First-principles data

Crystal & Symmetry & Case & Theory & Result \\
\hline
orthorhombic ScHfGe4(010) slab & Amm2 & 11.4 Å thin film & r²SCAN & average nearest-neighbour interatomic distance 2.627 Å; distance between the top and bottom atomic planes of the slab 9.883 Å; shortest nearest-neighbor distance 2.436 Å \\
hexagonal GdAuSn(10-10) slab & P63mc & 4.0 Å thin film & r2SCAN+SOC & work function Φ 4.38 eV \\